Formula	Space group	System	Method	Remark	Surface energy [J/m2]
TaW5Mo4	P4/mmm	(110) surface, 4.5 Å film	DFT (PBEsol)	-	3.2
monoclinic Nb8TaTi2	C2/m	(100) surface plane, t_film = 11.6 Å	r2SCAN meta-GGA	-	2.3
Ti4AlC2S	P-6m2	(11-20) surface, 4.7 Å film	HISS	doubtful: it includes the strain energy of another functional's geometry	2.6
orthorhombic HfSr2S4	Pbam	(100) surface plane, t_film = 18.2 Å	optPBE-vdW	doubtful: it includes the strain energy of another functional's geometry	1.0